Computed values

Q: What does PBEsol give for a Li_i center in K2Li3InS4 [P4222, #93]?
A: The single-atom lithium binding energy in the host is -0.64 eV and the voltage for inserting one lithium atom is -0.64 V.